Computed values

Task: estimate the DFT-HSE06 result for IrZn₂ [P6̄2m].
Answer: calculated band gap 0.00 eV
In experiments on IrZn2 (phase not stated), the band gap is 0 eV (a metal, no gap).

Task: estimate the DFT-r2SCAN result for AlInPd₄Sc₆ [I4/mmm].
Answer: calculated density 6.112 g/cm³, mean NN distance 2.860 Å, a 4.676 Å, unit-cell edge length c 20.80 Å and mean Pd-site bond distance (CN = 8) 2.853 Å

Task: estimate the DFT-HSE06 result for AlNbO4 [F-43m].
Answer: calculated smallest direct gap 6.604 eV

Q: What does DFT-HSE06 give for KNaIn2I4 [P2/m]?
A: The calculated band gap is 2.95 eV.

Task: estimate the DFT-PBEsol result for NbRb₃Se₃Te [R3m].
Answer: εs 8.9

Task: estimate the optB88-vdW result for HfNb2TaC4 [Pmm2].
Answer: near-Fermi-level density of states (DOS, window half-width ≈ 0.2 eV) 0.327 states/eV per atom

Task: estimate the HSE03 result for InNbZr [I4mm].
Answer: near-Fermi-level density of states (DOS, window half-width ≈ 0.2 eV) 0.880 states/eV per atom and mean Fermi velocity ⟨vF⟩ 2.650 10⁵ m/s

Task: estimate the DD-RSH-CAM result for W4SeTe7 [Cm].
Answer: calculated smallest direct gap 1.206 eV

Task: estimate the DFT-PBEsol result for CdLa₃Zn [Cmcm].
Answer: bulk modulus 35 GPa

Task: estimate the DFT-r2SCAN result for Cs2NaGaBr6 [Fm-3m].
Answer: volume 32.9 Å³ per atom

Task: estimate the DFT-r2SCAN result for Ir2RhNi [I-4m2].
Answer: near-Fermi-level density of states (DOS, window half-width ≈ 0.2 eV) 1.169 states/eV per atom and mean Fermi velocity ⟨vF⟩ 3.712 10⁵ m/s

Task: estimate the r2SCAN+rVV10 result for Ta2NiAl3 [P63/mmc] (at 5 GPa).
Answer: volume 14.1 Å³ per atom

Task: estimate the PET-MAD-S 1.6 (machine-learned potential) result for LaRhScSi₂ [I4̄m2] (remark: without LO-TO splitting).
Answer: maximum zone-center phonon frequency (no LO-TO splitting) 332 cm⁻¹

Q: What does optPBE-vdW give for BeHg₂Se₃ [Cmc2₁]?
A: The enthalpy of formation is -0.34 eV atom⁻¹.

Q: What does rev-vdW-DF2 give for S [C222₁] (+1.5% biaxial strain in the (001) plane, other dimensions held)?
A: The strain-induced change in total energy is 0.188 meV/atom and the average in-plane normal stress (+ tensile, − compressive) is 0.395 GPa.

Task: estimate the DFT-r2SCAN result for Hf₂N₂Te [Immm].
Answer: calculated density 8.963 g/cm³, mean NN distance 2.296 Å, a 3.685 Å, length of lattice vector b 4.103 Å, unit-cell edge length c 12.56 Å and mean Te-site bond distance (CN = 4) 2.958 Å